DFT results

Crystal, Space group, System, Method, Result
Fe2Si, No. 164, -0.5% (0001) biaxial strain, WC, density of states N(E) averaged over approximately E_F ± 0.2 eV 0.557 states/eV per atom; electron spin polarization in an energy window around E_F 59.22 %; highest spin moment of any atom 2.506 μB
Ga2AlZn6V3, No. 12, -, HSE06, mean atomic volume 13.9 A^3/atom